Calculated properties

Q: What does RPBE//rev-vdW-DF2 give for the surface reaction MoO(NH3)(OH)(ads) → MoO(H2O)(NH2)(ads) on Mo/N-terminated β-Mo2N(001) (remark: this method puts whole depositions too far uphill)?
A: The energy of reaction with all species adsorbed separately is 0.47 eV.

Q: What does rev-vdW-DF2 give for the reaction SiH2Cl2* → SiH2Cl* + Cl* on Si-terminated TiSi(210) (axes b < c < a) (remark: not checked against measurements)?
A: The energy of reaction with all species adsorbed separately is -0.32 eV.

Task: estimate the rev-vdW-DF2//r2SCAN+rVV10 result for the reaction BuNH2 → C4H10N* + H* (by C-H scission; BuNH2 = butylamine) on bare W(110) (1.13 nm² cell) (remark: not checked against measurements).
Answer: reaction energy to the adsorbed products relative to the separated reactants (annealed surface) -2.06 eV

Task: estimate the r2SCAN+rVV10 result for the reaction Ru(chd)(CO)3 → RuC9H8O3(NH2)* (in which the surface's Si-N bond parts, with what it took from the surface in brackets; Ru(chd)(CO)3 = tricarbonyl(1,3-cyclohexadiene)ruthenium) on amorphous Si3N4 surface with 4.3 NH2 nm⁻² and 4.3 NH nm⁻² (1.16 nm² cell) (remark: not checked against measurements; its edge-sharing tetrahedra may be unusually reactive; one patch of a glass that a learned potential made; the slab has a lower form).
Answer: reaction energy from the separated reactants to the adsorbed products -0.62 eV

Task: estimate the RPBE//rev-vdW-DF2 result for the CCHCHCHCC* + O* → CCHCCHCC* + OH* step on the (10-15) surface of Ru (remark: not checked against measurements).
Answer: energy of reaction with all species adsorbed separately 1.01 eV

Task: estimate the optB88-vdW//rev-vdW-DF2 result for C2H2(ads) → 2 CH(ads) on Rh(111) with 4.0 preadsorbed C atoms per nm² (1.01 nm² cell) (remark: not checked against measurements).
Answer: energy of reaction with all species adsorbed separately -0.16 eV

Task: estimate the ωB97M-V//r2SCAN+rVV10 result for the reaction [C2H3O2]* + Hf(NEtMe)4 → NEtMe* + [C2H3O2]Hf(NEtMe)3 (Hf(NEtMe)4 = tetrakis(ethylmethylamido)hafnium) at a full inhibitor layer of acetic acid (bound by AcOH + OH* → C2H3O2* + H2O; 3.4 per nm²) on amorphous SiO2 with 4.1 OH/nm² (1.45 nm² cell) (remark: not checked against measurements; one patch of a glass that a learned potential made; the slab has a lower form).
Answer: reaction energy from the separated reactants to the adsorbed products -1.79 eV and reaction energy including product desorption, relative to the separated reactants -0.69 eV

Task: estimate the rev-vdW-DF2 result for the reaction Mo(Cp)* + H* → Mo* + CpH* on Mo/Si-terminated tetragonal MoSi2(110) (remark: this method puts whole depositions too far uphill).
Answer: energy of reaction with all species adsorbed separately 1.33 eV

Task: estimate the rev-vdW-DF2 result for the reaction CH3CHCH2* → CH2CHCH2* + H* on Si-terminated CoSi2(111) (remark: not checked against measurements).
Answer: energy of reaction with all species adsorbed separately -0.09 eV

Q: What does optB88-vdW//r2SCAN+rVV10 give for the reaction phenol → OPh* + H* (by O-H scission) on amorphous Al2O3 with 7.2 OH/nm² (1.11 nm² cell) (remark: not checked against measurements; one patch of a glass that a learned potential made; the slab has a lower form)?
A: The reaction energy from the separated reactants to the adsorbed products is -1.27 eV.

Task: estimate the r2SCAN+rVV10 result for the reaction Al-O + NH3 → Al-NH2 + H-O of one molecule with one Al-O bond in HfAl2O5 in non-crystalline form (at one 1.85 Å bond picked as typical, with the attacked Al bonded to 5 O, and the leaving O to 3 Al at angles of 100° and 131° to the bond) (remark: this method missed its lab check on reaction energies; a learned potential made the glass; other bonds change too; the search is unsure in glasses with a metal).
Answer: overall reaction energy from the free gas molecule and guest-free glass to the product (negative if downhill) 1.68 eV

Q: What does ωB97M-V//r2SCAN+rVV10 give for the ligand transfer F* + SiHCl(CH3)2 → Cl* + SiHF(CH3)2, which hands Cl to a top Mg atom (originally bonded to 5 F) on MgF2 (110) (1.58 nm² cell) (remark: not checked against measurements; the ligand ends on another atom)?
A: The reaction energy at infinite separation of both reactants and products is -0.06 eV and the desorption energy of the product molecule is 0.57 eV.

Task: estimate the rev-vdW-DF2 result for CH3N(CH3)CHO(ads) → CH3N(CH3)CO(ads) + H(ads) on the Cu(111) surface (remark: not checked against measurements).
Answer: energy of reaction with all species adsorbed separately 0.40 eV

Task: estimate the RPBE//rev-vdW-DF2 result for the CH2CCCCH* + O* → CHCCCCH* + OH* step on the (110) surface of Mo (remark: not checked against measurements).
Answer: energy of reaction with all species adsorbed separately 0.76 eV

Task: estimate the optB88-vdW//rev-vdW-DF2 result for the reaction Ni(CH2CHCH2)(Cp)* → Ni(CH2CHCH2)* + (Cp)* on Ni(111) (remark: this method puts whole depositions too far uphill).
Answer: energy of reaction with all species adsorbed separately -1.55 eV

Q: What does RPBE//rev-vdW-DF2 give for dissociation of adsorbed CH3CH into CH2CH* and H* on Al-terminated Al3Ta(110) (remark: not checked against measurements)?
A: The energy of reaction with all species adsorbed separately is 0.76 eV.

Q: What does rev-vdW-DF2//r2SCAN+rVV10 give for the reaction O-H* + O-Sn(NMe2)3* → (O)2Sn(NMe2)2* + HNMe2 (later ligand exchange; following O-H* + Sn(NMe2)4 → O-Sn(NMe2)3* + HNMe2; the grafted Sn is bonded to one O and one OH of the surface) on hydroxylated rutile SnO2(110) with terminal OH at 4.7 nm⁻² and bridging OH at 4.7 nm⁻² (1.29 nm² cell) (remark: not checked against measurements; sensitive to the slab's thickness)?
A: The overall reaction energy to separated products, best site found is 0.34 eV.

Q: What does optB88-vdW//rev-vdW-DF2 give for CH3N(C)CH2CNCH3(ads) → CH3N(C)CH2CNCH2(ads) + H(ads) on the Co(0001) surface (remark: not checked against measurements)?
A: The energy of reaction with all species adsorbed separately is 0.47 eV.

Q: What does optB88-vdW//rev-vdW-DF2 give for the reaction H2* + Cl* → HCl* + H* on Ir(111) precovered with 5.8 I per nm² (1.03 nm² cell) (remark: not checked against measurements; an adsorbed state may be short-lived; only a state on top of the layer, and a chemisorbed one may have been missed)?
A: The energy of reaction with all species adsorbed separately is 0.03 eV.

Task: estimate the rev-vdW-DF2//r2SCAN+rVV10 result for the reaction MoOF4 → MoOF3* + F* at a full inhibitor layer of butanethiol (bound by BuSH → C4H9S* + ½ H2; 5.6 per nm²), less one molecule per cell, on clean (100) surface of TiN (1.78 nm² cell) (remark: not checked against measurements; the inhibitors move aside, over an unknown barrier; the reference layer relaxed to a lower form).
Answer: reaction energy from the separated reactants to the adsorbed products -1.65 eV

Q: What does r2SCAN+rVV10//rev-vdW-DF2 give for the Al(C2H5)3F + TiF3 → Al(C2H5)2F + Ti(C2H5)F3 reaction with all species adsorbed on Al-terminated Al3Ti(110) (remark: this method puts whole depositions too far uphill; may include the slab's own magnetism)?
A: The energy of reaction with all species adsorbed separately is -0.82 eV.

Q: What does rev-vdW-DF2 give for CH3OH* → CH3* + OH* on Ni/Si-terminated NiSi(111) (remark: not checked against measurements)?
A: The energy of reaction with all species adsorbed separately is -2.18 eV.

Q: What does optB88-vdW//r2SCAN+rVV10 give for the reaction [C6H6N]* + TiCl4 → Cl* + [C6H6N]TiCl3 at a full inhibitor layer of aniline (bound by aniline + OH* → C6H6N* + H2O; 2.7 per nm²) on amorphous TiO2 with 4.1 OH per nm² (1.46 nm² cell) (remark: not checked against measurements; in the adsorbed product the ligand only bridges to the surface; one patch of a glass that a learned potential made)?
A: The reaction energy from the separated reactants to the adsorbed products is -1.20 eV.

Task: estimate the r2SCAN+rVV10 result for the reaction Cl* + H* → HCl(g) (recombinative desorption) at neighbouring atoms of two dimers in one row (Si-Cl and Si-H) on otherwise H-covered Si(001)-2×1, calculated in a cell of four dimers (1.18 nm² cell) (remark: not checked against measurements).
Answer: energy change of reaction, final state = separated products 3.16 eV, energy change of reaction up to the adsorbed products 3.11 eV and desorption energy E_des (gaseous product) 0.04 eV

Task: estimate the rev-vdW-DF2//r2SCAN+rVV10 result for the reaction [C5H7O2]* + Ru(tmm)(CO)3 → [C5H7O2]Ru(tmm)(CO)2* + CO (Ru(tmm)(CO)3 = tricarbonyl(trimethylenemethane)ruthenium) at a full inhibitor layer of acetylacetone (enol) (bound by Hacac + OH* → C5H7O2* + H2O; 2.8 per nm²), less one molecule per cell, on OH-covered Cu2O(100) (5.6 bridging OH per nm²), a model for native Cu oxide (1.43 nm² cell) (remark: not checked against measurements).
Answer: reaction energy from the separated reactants to the adsorbed products 1.15 eV

Task: estimate the rev-vdW-DF2 result for dissociation of adsorbed SiFI3 into SiFI2* and I* on Si-terminated Mo3Si(110) (remark: not checked against measurements).
Answer: energy of reaction with all species adsorbed separately -0.54 eV

Task: estimate the optB88-vdW//rev-vdW-DF2 result for the reaction Sc(CH3C(O)CHC(CH2)O)(acac)2* → Sc(acac)2* + CH3C(O)CHC(CH2)O* on Al/Sc-terminated Al3Sc(111) (acac: acetylacetonate) (remark: this method puts whole depositions too far uphill).
Answer: energy of reaction with all species adsorbed separately 0.13 eV

Q: What does r2SCAN+rVV10 give for the etch step *Au + *Br → AuBr(g) (the Au is an adatom, and takes Br from the terrace) on Au(111) with 0.9 Br per nm² on its terrace (1.16 nm² cell) (remark: not checked against measurements; another form of the site takes a further ligand with no barrier)?
A: The ΔE_rxn including desorption of the products is 2.58 eV and the ΔE to the adsorbed final state, prior to desorption is -0.26 eV.

Q: What does optB88-vdW//rev-vdW-DF2 give for the reaction Pt(MeCp)(CH3)3* → Pt(cyclo[C(CH2)CHCHCHCH])(CH3)3* + H* on Si-terminated PtSi(011) (axes b < a < c) (remark: this method puts whole depositions too far uphill; a pose with a barely broken bond is lower)?
A: The energy of reaction with all species adsorbed separately is -0.80 eV.

Task: estimate the r2SCAN+rVV10//rev-vdW-DF2 result for the reaction CH2NH2* → CHNH2* + H* on Al-terminated θ-CuAl2(001) (remark: not checked against measurements).
Answer: energy of reaction with all species adsorbed separately -0.18 eV

Q: What does optB88-vdW//rev-vdW-DF2 give for NH3* + F* → NH2* + HF* over the Ni-terminated δ-Ni2Si (100) surface (cell axes b < a < c) (remark: not checked against measurements)?
A: The energy of reaction with all species adsorbed separately is 1.04 eV.

Task: estimate the optB88-vdW//rev-vdW-DF2 result for the NbF5 + SiH3 → NbF4 + SiH3F reaction with all species adsorbed on Si-terminated NbSi2(10-12) (remark: this method puts whole depositions too far uphill).
Answer: energy of reaction with all species adsorbed separately -0.53 eV